- BH3 on the 0.25 ML fcc-O (2×2) precovered Ir(111) surface, molecular adsorbate, areal density 0.98 nm⁻²: RPBE (remark: at best metastable, as a reacted form is lower in r2SCAN+rVV10) shortest B_ads–Ir_surf bond distance 2.08 Å